According to HSE06, a sheet of GeSe (-1.5% biaxial strain in its plane) has an ionisation energy of 4.54 eV.

At the PBEsol level, ordered Hf0.25Ti0.75Si2 in C222 ((001) plane strained biaxially by +1%) shows a density of states within about 0.4 eV of the Fermi energy of 0.349 states/eV per atom, a strain energy of 2.909 meV per atom and a half-trace of the in-plane stress tensor (compression negative) of 3.618 GPa.

According to PBEsol, Nb3CrN4 in Imm2 has a total density of states (TDOS) at E_F of 0.373 states/eV per atom.

According to PBEsol, Al2B3N5 in R3m has a formation energy of -1.09 eV per atom.

At the MACE-MPA-0 (machine-learned potential) level, zinc-blende GaAs in F-43m (-2% biaxial strain in the (110) plane) shows a strain energy of 8.075 meV per atom and a half-trace of the in-plane stress tensor (compression negative) of -2.796 GPa.

At the PBE level, Pb2HfTiO6 in P4mm shows an electron effective mass of 0.88 m_0.

According to PBEsol, BeIBr in Ima2 ((001)-plane biaxial strain: -3.6%, cell clamped out of plane) has a computed VBM–CBM gap of 4.78 eV.

According to PBE+D3, CdMgSn2O6 in R3 has a direction-averaged hole mass m_h (harmonic mean) of 2.290 m_0.